Computed values

With r2SCAN, we obtain for a Ge dangling bond (backed by three Ge) near the interface of GeO2 on Ge(001) (0.9 Å into the Ge from interface 1, total charge +1, reaction: Ge-H → bare Ge + H in a nearby bond) (remark: one path at one site in one model; a carrier stays in the bands, so the reacting atoms have another charge; not checked against measurements) an activation energy of the forward reaction of 1.93 eV, a reverse barrier of 0.73 eV and an energy change of the reaction (products minus reactants) of 1.20 eV. Calculations on wurtzite ZnO with Al on 4.17% of the cation sites and compensating vacancies on 2.08% of the cation sites (stress-free, one quasi-random Zn45Al2O48 cell, single domain) with PBEsol (remark: not checked against measurements; the gap is narrow, which makes responses unsure) yield a 33 component of the piezoelectric stress tensor e of 1.28 C m⁻², a 31 component of the piezoelectric stress tensor e of -0.59 C m⁻², a 15 component of the piezoelectric stress tensor e of -0.49 C m⁻² and an e31,f of -1.23 C m⁻².